Compound	Symmetry	System	Functional	Remark	Result
hydrogenated amorphous silicon carbonitride (a-SiCN:H, 39 at.% H, Si36N22C28H54 cell)	-	one H2O molecule, at one cell's lowest site, centred 2.17 Å from the nearest atom of the undisturbed glass, closest contact H to N 1.88 Å	rev-vdW-DF2 on r2SCAN+rVV10 geometries	not checked against measurements; the glass is a bond-switching model; for the intact gas, which may also react with the glass	solution energy (from the free gas, negative if bound) -0.70 eV
NbAl3 (niobium trialuminide)	I4/mmm	hydrogen trapped by the aluminum vacancy, the lowest of the inequivalent Al sites, H next to 2 Nb and 2 Al, including the vacancy's formation, H taken from H2 gas, removed Al referred to the pure element	r2SCAN+rVV10 on rescaled r2SCAN geometries	not checked against measurements; it has a very soft mode at the vacancy, so its vibrations are rough	solution energy (with zero-point energy from r2SCAN) 2.08 eV
Si4O5N2 in non-crystalline form	-	one HF molecule, at one cell's lowest site, centred 2.47 Å from the nearest atom of the undisturbed glass, closest contact H to O 1.61 Å	PBE0-D3(BJ) on r2SCAN+rVV10 geometries	not checked against measurements; a learned potential made the glass; for the intact gas, which may also react with the glass	solution energy (from the free gas, negative if bound) -0.42 eV
NiSi	Pnma	B trapped at a vacancy of Si, B next to 6 Ni and 2 Si, including the vacancy's formation, B taken from B2H6 with release of H2, removed Si referred to the pure element	r2SCAN+rVV10 on rescaled r2SCAN geometries	not checked against measurements	solution energy (without zero-point energy) 1.43 eV; solution energy (with zero-point energy from r2SCAN) 1.05 eV
interstitial Zr in amorphous Ti37Al27C36	-	relaxed from the largest voids, mean over sites	RPBE on r2SCAN geometries	not checked against measurements; a learned potential made the glass; the glass settled further at some sites	solution energy (against bulk Zr) -0.74 eV
amorphous Si44N62H26 (a model of SiN:H at 20 at.% H concentration)	-	one NH3 molecule, at one cell's lowest site, centred 2 Å from the nearest atom of the undisturbed glass, closest contact N to H 1.86 Å	r2SCAN+rVV10	not checked against measurements; the glass is a bond-switching model; for the intact gas, which may also react with the glass	solution energy (from the free gas, negative if bound) -0.76 eV; zero-point correction to the solution energy 0.08 eV
Pd (palladium)	Fm-3m	Cl at a vacancy trap site, Cl next to 12 Pd, including the vacancy's formation, Cl taken from Cl2 gas	r2SCAN	not checked against measurements; run without spin, though r2SCAN would give the crystal moments	solution energy (without zero-point energy) 1.21 eV; solution energy (with zero-point energy) 1.21 eV
amorphous ZrO2	-	one He atom, at one cell's lowest site, centred 2.2 Å from the nearest atom of the undisturbed glass, closest contact He to O 2.33 Å	rev-vdW-DF2 on r2SCAN+rVV10 geometries	not checked against measurements; a learned potential made the glass	solution energy (from the free gas, negative if bound) 0.38 eV
Ru (ruthenium metal)	P6_3/mmc	F_i, most stable site, F next to 4 Ru, F taken from F2 gas	r2SCAN	not checked against measurements	solution energy (without zero-point energy) 3.12 eV; solution energy (with zero-point energy) 3.19 eV
interstitial Cu in amorphous MgSiO3	-	charge -1, Fermi level at mid-gap, mean over cells' lowest sites	PBEsol on r2SCAN geometries	not checked against measurements; a learned potential made the glass	solution energy (against bulk Cu) 3.21 eV; solution energy (against a free Cu atom) -0.87 eV
Ni3Al (trinickel aluminide)	Pm-3m	hydrogen trapped by the nickel vacancy, H next to 5 Ni, including the vacancy's formation, H taken from H2 gas, removed Ni referred to the pure element	r2SCAN+rVV10 on rescaled r2SCAN geometries	not checked against measurements; run without spin, though r2SCAN would give the crystal moments	solution energy (without zero-point energy) 0.98 eV; solution energy (with zero-point energy from r2SCAN) 1.00 eV
an extra Re atom in amorphous W2N	-	relaxed from the largest voids, mean over sites	r2SCAN	not checked against measurements; a learned potential made the glass; the glass settled further at some sites	solution energy (against bulk Re) 0.94 eV
V (vanadium)	Im-3m	O_i, most stable site, O next to 6 V, O taken from H2O with release of H2	r2SCAN+rVV10 on rescaled r2SCAN geometries	the same calculation in r2SCAN missed its lab check on heats of solution; run without spin, though r2SCAN would give the crystal moments	solution energy (without zero-point energy) -2.43 eV; solution energy (with zero-point energy from r2SCAN) -2.64 eV
amorphous SiOCN with 11% H (modelled as Si40O40N18C10H14)	-	one CH4 molecule, at one cell's lowest site, centred 2.94 Å from the nearest atom of the undisturbed glass, closest contact H to H 2.45 Å	PBE0-D3(BJ) on r2SCAN+rVV10 geometries	not checked against measurements; the glass is a bond-switching model	solution energy (from the free gas, negative if bound) -0.37 eV
titanium aluminum nitride (TiAlN2)	I4_1/amd	Ru_i, an ordered alloy	optB86b-vdW on r2SCAN geometries	not checked against measurements	solution energy (against bulk Ru) 8.97 eV
Ta (tantalum metal)	Im-3m	Cu_i	r2SCAN	not checked against measurements	solution energy (against bulk Cu) 3.43 eV
Si27C18O45H54 model of porous organosilicate glass (SiCOH) with two methyls for every three silicon atoms	-	one CH4 molecule, at one cell's lowest site, centred 2.9 Å from the nearest atom of the undisturbed glass, closest contacts H to H 2.53 Å and H to H 2.57 Å	r2SCAN on r2SCAN+rVV10 geometries	not checked against measurements; the glass is a bond-switching model	solution energy (from the free gas, negative if bound) -0.10 eV
Al3Sc	Pm-3m	N trapped at a vacancy of Al, N next to 3 Al and 2 Sc, including the vacancy's formation, N taken from N2 gas, removed Al referred to the pure element	r2SCAN	not checked against measurements	solution energy (without zero-point energy) 0.19 eV; solution energy (with zero-point energy) 0.21 eV
WSi2	I4/mmm	Pt on W's site	optB86b-vdW on r2SCAN geometries	not checked against measurements; may not be converged with the cell's size	solution energy (against bulk Pt and bulk W) 1.85 eV
interstitial Ru in amorphous MgSiO3	-	charge +2, Fermi level at mid-gap, mean over cells' lowest sites	PBEsol on r2SCAN geometries	not checked against measurements; a learned potential made the glass; the glass settled further in some cells	solution energy (against bulk Ru) 4.49 eV; solution energy (against a free Ru atom) -3.28 eV
ZrC (zirconium monocarbide)	Fm-3m	Ru_C	PBEsol on r2SCAN geometries	not checked against measurements	solution energy (against bulk Ru and diamond) 6.33 eV
Si3N4 in non-crystalline form	-	one Ar atom, at one cell's lowest site, centred 2.66 Å from the nearest atom of the undisturbed glass, closest contact Ar to N 2.79 Å	r2SCAN on r2SCAN+rVV10 geometries	not checked against measurements; a learned potential made the glass	solution energy (from the free gas, negative if bound) 1.29 eV
hydrogenated a-SiC containing 42 atom % H (Si40C44H60 supercell)	-	one CH4 molecule, at one cell's lowest site, centred 1.65 Å from the nearest atom of the undisturbed glass, closest contact H to H 1.92 Å	r2SCAN+rVV10	not checked against measurements; the glass is a bond-switching model	solution energy (from the free gas, negative if bound) 0.39 eV; zero-point correction to the solution energy 0.12 eV
MoN (molybdenum mononitride)	Pnma	Al_Mo, rich limits set by the pure elements or spontaneous vacancies, ignoring other compounds	PBEsol on r2SCAN geometries	not checked against measurements; the perfect host can distort, which makes this less sure	solution energy (Mo-rich, Al from bulk Al) -0.26 eV; solution energy (N-rich, Al from bulk Al) -1.34 eV